InN₅TiZr₂ (Cm, #8) by DFT-r2SCAN => total magnetic moment per atom 0.00 μ_B/atom
SrLaAlO4 (I4mm) by DFT-r2SCAN => total magnetic moment per atom 0.00 μ_B/atom
C₂O₅Zr (P1̄, #2) by HSE06+D3 => total magnetic moment per atom 0.00 μ_B/atom
B₄Co₄MnW₃ (Pm, #6) by DFT-r2SCAN => total magnetic moment per atom 0.00 μ_B/atom
As₄Co₃Sn₃ (P2₁/c, #14) by r2SCAN+rVV10 => total magnetic moment per atom 0.00 μ_B/atom
Na4BaTe3 (R-3m) by r2SCAN+rVV10 => total magnetic moment per atom 0.00 μ_B/atom
F₄O₃TaV (P3m1, #156) by DFT-r2SCAN => total magnetic moment per atom 0.00 μ_B/atom
O₇V₂W (P2₁/c, #14) by r2SCAN+U+rVV10 => total magnetic moment per atom 0.20 μ_B/atom
AgCu₂P₂ (R3̄m, #166) by r2SCAN+rVV10 => total magnetic moment per atom 0.00 μ_B/atom
6H-BaO₃Tc by DFT-r2SCAN => total magnetic moment per atom 0.00 μ_B/atom
C₁₀Mn₁₁V₁₄ (I4/m, #87) by DFT-r2SCAN => total magnetic moment per atom 0.56 μ_B/atom
GeMn₂Na₂O₅ (Pnma, #62) by DFT-r2SCAN => total magnetic moment per atom 0.00 μ_B/atom
C₅Ca₂Co₅Y₃ (P4₂, #77) by DFT-r2SCAN => total magnetic moment per atom 0.00 μ_B/atom
CoRhAs (Pnma) by DFT-r2SCAN => total magnetic moment per atom 0.00 μ_B/atom
BCo₂Ga (Cmcm, #63) by DFT-r2SCAN => total magnetic moment per atom 0.57 μ_B/atom
CaMg₂Te₃ (Pnma, #62) by DFT-r2SCAN => total magnetic moment per atom 0.00 μ_B/atom
Co10Ni5Pt4Ge (P4/mmm) by DFT-r2SCAN (remark: the magnetic order is undecided) => total magnetic moment per atom 1.18 μ_B/atom
Ti2VGa (Cmcm) by DFT-r2SCAN => total magnetic moment per atom 0.46 μ_B/atom
O₃Rb₂Sn (Cmcm, #63) by DFT-HSE06 => total magnetic moment per atom 0.00 μ_B/atom
MgN₄Nb₂ (I4̄2d, #122) by DFT-r2SCAN => total magnetic moment per atom 0.00 μ_B/atom
CuF₆KNi (P2/m, #10) by r2SCAN+U => total magnetic moment per atom 0.00 μ_B/atom
Ge₃MoSr₃V₂ (Pmm2, #25) by DFT-r2SCAN => total magnetic moment per atom 0.01 μ_B/atom
Sr4ON2 (Fd-3m) by DFT-r2SCAN => total magnetic moment per atom 0.00 μ_B/atom
CCr₆ (P2₁/m, #11) by DFT-r2SCAN => total magnetic moment per atom 0.00 μ_B/atom